First-principles data

[r2SCAN] UO2Cl2 in Pnma, orthorhombic, evaluated at temperature T = 300 K: single-grain lattice thermal conductivity κl (a axis, 100 nm grain) = 0.96 W/(m·K), phonon thermal conductivity in the b direction inside one 100 nm grain = 2.5 W/(m·K), grain-interior phonon thermal conductivity parallel to c at 100 nm grain size = 0.98 W/(m·K)